Simulation summary

DFT-HSE06 gives Si occupying one C site near the interface between (112̄0)-oriented 4H-SiC and its SiO₂ overlayer (2.0 Å into the 4H-SiC from interface 1, at a site bonded to 4 Si) (remark: one site in one model) a net spin moment (charge state +2) of 0.00 μB, a length of the Si atom's shortest bond, to C (charge state +2) of 1.903 Å and an intrinsic atomic orbital (IAO) charge of the Si atom (charge state +2) of 0.30 e.